At the RPBE//r2SCAN+rVV10 level, the reaction Mg(acnac)2* → Mg vacancy + Mg(acnac)2(g) (acnac = 4-iminopent-2-en-2-olate) at a top Mg atom (originally bonded to 5 F) on MgF2(110) (1.58 nm² cell) (remark: not checked against measurements; a state may be metastable) shows an E_des of the etch product of 0.51 eV. At the r2SCAN+rVV10 level, the reaction NiCl2(CO)* + 2 H* (on O) → Ni vacancy holding 2 H + NiCl2(CO)(g) at a top Ni atom (originally bonded to 5 O) on clean NiO(100) surface (A = 1.38 nm² per surface cell) (remark: not checked against measurements; a state may be metastable; another spin state is close in energy) shows an E_des of the etch product of 3.14 eV. According to r2SCAN+rVV10, the reaction GaBr2* + F* → Ga vacancy + GaFBr2(g) at a top Ga atom (originally bonded to 5 F) on GaF3(01-12) at its fivefold site (2.01 nm² cell) (remark: not checked against measurements; a state may be metastable) has an E_des of the etch product of 3.75 eV. At the r2SCAN+rVV10 level, the reaction Y(OCH3)* + 2 F* → Y vacancy + YF2(OCH3)(g) at a top Y atom (originally bonded to 3 O and 3 F) on bixbyite-structure Y2O3(111) fluorinated to 3.1 F per nm² (A = 1.94 nm² per surface cell) (remark: not checked against measurements) shows an E_des of the etch product of 8.74 eV. According to rev-vdW-DF2//r2SCAN+rVV10, the reaction Ca(PMe3)* + 2 F* → Ca vacancy + CaF2(PMe3)(g) at a top Ca atom (originally bonded to 7 F) on CaF2(111) slab (A = 1.52 nm² per surface cell) (remark: not checked against measurements) has an E_des of the etch product of 5.67 eV. At the HSE06-D3(BJ)//r2SCAN+rVV10 level, the reaction ZrCl2* + 2 F* → Zr vacancy + ZrF2Cl2(g) at a top Zr atom (originally bonded to 6 F; already out on the surface, 6.4 Å from its lattice site) on fluorinated monoclinic ZrO2(-111), with 18.0 F per nm² (in a rebuilt form of the surface, 1.33 nm² cell) (remark: not checked against measurements; the surface has many rebuilt forms, and lower ones may exist; the surface is metastable, as it has a lower form) shows an E_des of the etch product of 2.44 eV. At the r2SCAN+rVV10 level, the reaction HfI4* → Hf vacancy + HfI4(g) at a top Hf atom (originally bonded to 6 F) on amorphous HfOF2 (a-HfOF2) (A = 1.39 nm² per surface cell) (remark: not checked against measurements; a state may be metastable; one site of one small amorphous model) shows an E_des of the etch product of 2.04 eV. According to RPBE//r2SCAN+rVV10, the reaction Zn(hfac)2* → Zn vacancy + Zn(hfac)2(g) at a top Zn atom (originally bonded to 5 F) on ZnF2(101) slab (A = 1.32 nm² per surface cell) (remark: not checked against measurements; a state may be metastable; a structure isn't fully relaxed) has an E_des of the etch product of -0.39 eV. According to r2SCAN+rVV10, the reaction Ni(CO)2* → Ni(CO)2(g) at the added Ni atom (originally bonded to 3 Ni) on Ni(111) with an adatom (1.30 nm² cell) (remark: not checked against measurements) has an E_des of the etch product of 3.26 eV. According to RPBE//r2SCAN+rVV10, the reaction Li(dmae)* → Li vacancy + Li(dmae)(g) (dmae = 2-dimethylaminoethoxide) at a top Li atom (originally bonded to 5 F) on LiF(100) (1.18 nm² cell) (remark: not checked against measurements) has an E_des of the etch product of 2.21 eV. According to r2SCAN+rVV10, the reaction Hf(OiPr)4* → Hf vacancy + Hf(OiPr)4(g) at a top Hf atom (originally bonded to 4 O and 3 Cl) on m-HfO2(-111) chlorinated to 9.2 Cl per nm² (A = 1.31 nm² per surface cell) (remark: not checked against measurements; a state may be metastable; includes the strain of a crowded layer; may include a rearrangement of the surface) has an E_des of the etch product of 2.32 eV. At the rev-vdW-DF2//r2SCAN+rVV10 level, the reaction La(SCH3)3* → La vacancy + La(SCH3)3(g) at a top La atom (originally bonded to 9 F) on LaF3(0001) slab (A = 1.33 nm² per surface cell) (remark: not checked against measurements) shows an E_des of the etch product of 5.98 eV. According to HSE06-D3(BJ)//r2SCAN+rVV10, the reaction LaCl3(CO)* + 3 H* (on O) → La vacancy holding 3 H + LaCl3(CO)(g) at a top La atom (originally bonded to 6 O) on clean (0001) face of hexagonal-phase La2O3 (A = 1.20 nm² per surface cell) (remark: not checked against measurements; a state may be metastable) has an E_des of the etch product of 5.54 eV. At the r2SCAN+rVV10 level, the reaction Mg(SCH3)2* → Mg vacancy + Mg(SCH3)2(g) at a top Mg atom (originally bonded to 5 Cl) on MgCl2(10-14) slab (A = 1.56 nm² per surface cell) (remark: not checked against measurements) shows an E_des of the etch product of 3.91 eV. According to HSE06-D3(BJ)//r2SCAN+rVV10, the reaction Y(HCOO)3* → Y vacancy + Y(HCOO)3(g) at a top Y atom (originally bonded to 8 F) on YF3(010) (1.66 nm² cell) (remark: not checked against measurements; a state may be metastable) has an E_des of the etch product of 5.75 eV. At the RPBE//r2SCAN+rVV10 level, the reaction Al(HCOO)* + 2 F* → Al vacancy + AlF2(HCOO)(g) at a top Al atom (originally bonded to 3 F and 3 O) on surface-fluorinated α-Al2O3(0001), 10.2 F nm⁻² (restructured surface, 1.37 nm² supercell) (remark: not checked against measurements; the surface has many rebuilt forms, and lower ones may exist) shows an E_des of the etch product of 3.32 eV.